Simulation summary

MgV5O12 [C2], -1% uniaxial strain along [100]
functional: r²SCAN
net magnetization: 0.2 μ_B/atom

ZrNiGe [P4/nmm]
functional: r²SCAN
V/N: 16 Å3/atom

FePdNi4 [C2/m]
functional: r²SCAN
net magnetization: 1.0 μ_B/atom

Mg3Hg2Se5 [I-4m2]
functional: DD-r2SCANH
computed smallest direct gap: 1.601 eV